formula & case & method & result \\
\hline
reactant complex of the gas-phase reaction HfCpCl3 + cyclo[NHSiH2NHSiH2] → Hf(NHSiH2NHSiH2(cyclo[CHCHCHCHCH]))Cl3 & singlet; second reactant: a molecular model of a silazane ring of two Si; surface modeled: silicon nitride & ωB97X-D3(BJ) & Σq_Hirshfeld (atoms of reactant 1) -0.14 e \\
product complex of the vapor-phase ligand redistribution Co(CH$_2$CHCH$_2$)(CO)$_3$ + Zn(C$_2$H$_5$)$_2$ → Co(C$_2$H$_5$)(CO)$_3$ + Zn(CH$_2$CHCH$_2$)(C$_2$H$_5$) & singlet spin state & ωB97X-V & Σq_Hirshfeld (atoms of reactant 1) -0.14 e \\
reactant complex of the gas-phase oxidative addition Ru(PhEt) + CH3OH → RuH(CH3O)(PhEt) & triplet; PhEt: ethylbenzene & ωB97X-D3(BJ) & Σq_Hirshfeld (atoms of reactant 1) -0.15 e; net unpaired spin population on the atoms from the first reactant 1.95 \\
product complex of the gas-phase ligand exchange Ni(acac)2 + AlH3 → NiH(acac) + AlH2(acac) & triplet; acac: acetylacetonate & ωB97X-D3(BJ) & Σq_Hirshfeld (atoms of reactant 1) 0.09 e; net unpaired spin population on the atoms from the first reactant 1.77 \\
reactant complex of the gas-phase reaction Al(CH3CH(CH3)O)(CH3)2 + cyclo[NHSiH2NHSiH2] → Al(cyclo[NSiH2NHSiH2])(CH3)2 + CH3CH(CH3)OH & singlet; second reactant: a molecular model of a silazane ring of two Si; surface modeled: silicon nitride & ωB97X-D3(BJ) & Σq_Hirshfeld (atoms of reactant 1) -0.25 e \\
gas-phase adduct of RhCl3 with SiH4 preceding oxidative addition to form RhH(SiH3)Cl3 & spin multiplicity 1 & ωB97X-D3(BJ) & Σq_Hirshfeld (atoms of reactant 1) -0.07 e \\
reactant complex of the gas-phase abstraction Ni(acac)2 + CH3 → Ni(CH3C(O)CHC(CH2)O)(acac) + CH4 & quartet; acac: acetylacetonate & ωB97X-D3(BJ) & Σq_Hirshfeld (atoms of reactant 1) -0.01 e; net unpaired spin population on the atoms from the first reactant 2.05 \\
reactant complex of the gas-phase oxidative addition Ru(PhEt) + HCl → RuH(PhEt)Cl & triplet; PhEt: ethylbenzene & ωB97X-D3(BJ) & Σq_Hirshfeld (atoms of reactant 1) -0.15 e; net unpaired spin population on the atoms from the first reactant 1.92 \\
reactant complex of the gas-phase reaction Zr(N(CH3)2)4 + cyclo[NHSiH2NHSiH2] → Zr(cyclo[NSiH2NHSiH2])(N(CH3)2)3 + HN(CH3)2 & singlet; second reactant: a molecular model of a silazane ring of two Si; surface modeled: silicon nitride & ωB97X-D3(BJ) & Σq_Hirshfeld (atoms of reactant 1) 0.08 e \\
reactant complex of the gas-phase oxidative addition Rh(acac) + NH3 → RhH(acac)(NH2) & triplet; acac: acetylacetonate & ωB97X-D3(BJ) & Σq_Hirshfeld (atoms of reactant 1) -0.20 e; net unpaired spin population on the atoms from the first reactant 1.97 \\
the reactant complex of the gas-phase oxidative addition Ru(C6H6) + CH3CH2I → Ru(C2H5)(C6H6)I & triplet & ωB97X-D3(BJ) & Σq_Hirshfeld (atoms of reactant 1) -0.12 e; net unpaired spin population on the atoms from the first reactant 1.84 \\
reactant complex of the gas-phase oxidative addition Rh(acac) + HCl → RhH(acac)Cl & triplet; acac: acetylacetonate & ωB97X-D3(BJ) & Σq_Hirshfeld (atoms of reactant 1) -0.11 e; net unpaired spin population on the atoms from the first reactant 1.98 \\